At the HSE06 level, a (100)-oriented surface of ordered Mg$_{0.5}$Hg$_{0.5}$Se (Pna2$_{1}$) (3.7 Å film) shows an electron affinity (EA) of 3.55 eV.
At the AM05 level, neutral antisite magnesium on the nickel sublattice (MgNi) in MgNi$_{2}$In (P4/mmm) (32-atom cell, from the pure elements) (remark: doubtful: it includes the strain energy of another functional's geometry) shows an E$_{form}$ of 0.66 eV.
According to PBEsol, VAu3 (P4/nmm) has a second-order elastic constant C$_{33}$ of 191.6 GPa, a second-order elastic constant C$_{44}$ of 75.54 GPa and a polycrystalline Poisson's ratio ν (Hill average) of 0.410.
At the r2SCAN+rVV10 level, the neutral oxygen vacancy (VO) (next to 2 Ta) in Pb$_{2}$FeTaO$_{6}$ (lead iron tantalate) (Amm2) (30-atom cell, from the pure elements) (remark: not the ground state; doubtful: it includes the strain energy of another functional's geometry) shows an E$_{form}$ of 5.18 eV.
According to MACE-MPA-0 (machine-learned potential), the neutral silver vacancy (VAg) in BaMgAgGa (R3m) (32-atom cell, from the pure elements) has an E$_{form}$ of 0.75 eV.
According to vdW-DF3-opt2, AlB2 (P6/mmm) has a V/N of 8.5 Å³ per atom.
According to BEEF-vdW, a (001)-oriented surface of CuAu$_{2}$Te$_{4}$ (C2/m) (12.1 Å film) (remark: doubtful: it includes the strain energy of another functional's geometry) has a surface energy of 0.16 J m-2.
At the HSE06 level, a (11-20)-oriented surface of CoPt$_{2}$Cu (R3m) (6.7 Å film) shows a D(E) averaged from about 0.2 eV below to about 0.2 eV above E$_{F}$ of 0.345 states/eV per atom, a spin polarization around the Fermi energy of -0.62 % and a largest on-site spin moment of 2.414 μ_B.